Calculated properties

gaseous AlH2(nPr), name: dihydrido(propyl)aluminium by binary-encounter-Bethe (BEB) theory on G0W0 levels//ωB97X-D3(BJ) (remark: this method missed its lab check) -> peak total electron-impact ionization cross section 13.1 Å²
gaseous ZnCl(OMe), name: chloro(methoxo)zinc by binary-encounter-Bethe (BEB) theory on G0W0 levels//ωB97X-D3(BJ) (remark: this method missed its lab check) -> peak total electron-impact ionization cross section 10.9 Å²
gaseous Mn(MeCp)(CO)3, name: tricarbonyl(methylcyclopentadienyl)manganese by binary-encounter-Bethe (BEB) theory on G0W0 levels//ωB97X-D3(BJ) (remark: not checked against measurements) -> peak total electron-impact ionization cross section 27.3 Å², electron energy at the peak of the ionization cross section 85 eV
gaseous NiHBr, name: bromohydridonickel by binary-encounter-Bethe (BEB) theory on G0W0 levels//ωB97X-D3(BJ) (remark: not checked against measurements) -> peak total electron-impact ionization cross section 7.96 Å², electron energy at the peak of the ionization cross section 73 eV
gaseous Sn(allyl)Me3, name: (allyl)trimethyltin by binary-encounter-Bethe (BEB) theory on Hartree-Fock orbitals with an ωB97M-V threshold (remark: this method missed its lab check) -> peak total electron-impact ionization cross section 20.3 Å²
gaseous GeMe3(NH2), name: aminotrimethylgermane by binary-encounter-Bethe (BEB) theory on G0W0 levels//ωB97X-D3(BJ) (remark: this method missed its lab check) -> peak total electron-impact ionization cross section 16.3 Å²
gaseous PdMe2, name: dimethylpalladium by binary-encounter-Bethe (BEB) theory on G0W0 levels//ωB97X-D3(BJ) (remark: not checked against measurements) -> peak total electron-impact ionization cross section 14.2 Å², electron energy at the peak of the ionization cross section 73 eV
gaseous SnH2F, name: fluorodihydridotin by binary-encounter-Bethe (BEB) theory on G0W0 levels//ωB97X-D3(BJ) (remark: this method missed its lab check) -> peak total electron-impact ionization cross section 5.80 Å²
gaseous [Al(NMe2)3]2, name: tris(dimethylamido)aluminium dimer by binary-encounter-Bethe (BEB) theory on Hartree-Fock orbitals with an ωB97M-V threshold (remark: this method missed its lab check) -> peak total electron-impact ionization cross section 50.9 Å²
gaseous ReO3H, name: hydridotrioxorhenium by binary-encounter-Bethe (BEB) theory on G0W0 levels//ωB97X-D3(BJ) (remark: not checked against measurements) -> peak total electron-impact ionization cross section 9.05 Å², electron energy at the peak of the ionization cross section 94 eV
gaseous TeF6, name: tellurium hexafluoride by binary-encounter-Bethe (BEB) theory on G0W0 levels//ωB97X-D3(BJ) (remark: this method missed its lab check) -> peak total electron-impact ionization cross section 9.84 Å²
gaseous GeH2(CO), name: carbonyldihydridogermanium by binary-encounter-Bethe (BEB) theory on Hartree-Fock orbitals with an ωB97M-V threshold (remark: this method missed its lab check) -> peak total electron-impact ionization cross section 7.08 Å²